1. Si(100)-(2×1), with one H on each dimer atom, those unreacted Si-H bonds that were held in place (3 per cell) around the step Si-H* + MoCl5 → Si-MoCl4* + HCl, 1.2 nm² cell: finite-field PBEsol (remark: not checked against measurements; each bond is taken as a local mode) total IR intensity of their stretching modes before the reaction step (electric field normal to the surface) 41 km/mol
2. β-Si3N4(0001) with surface densities of 6.0 nm⁻² for NH2 and 6.0 nm⁻² for NH, those unreacted N-H bonds that were held in place (23 per cell) around the step N-Hf(NH2)(NEtMe)2* + NH3 → N-Hf(NH2)2(NEtMe)* + HNEtMe (earlier: Hf(NEtMe)4 binds at N-H and loses NEtMe as HNEtMe, then NH3 replaces the grafted group's NEtMe with NH2, releasing HNEtMe), slab model with a cell area of 1.5 nm²: finite-field PBEsol (remark: not checked against measurements; each bond is taken as a local mode) total IR intensity of their stretching modes before the reaction step (electric field normal to the surface) 296 km/mol
3. α-cristobalite SiO2(101) with 4.9 single silanols per nm², those unreacted O-H bonds that were held in place (7 per cell) around the step O-MoCl4* + NH3 → O-MoCl3(NH2)* + HCl (earlier: MoCl5 binds at O-H and loses Cl as HCl), 1.6 nm² cell: finite-field PBEsol (remark: not checked against measurements; the product may have lower forms; each bond is taken as a local mode) total integrated IR intensity of their stretching bands after the step (out-of-plane polarization) 348 km/mol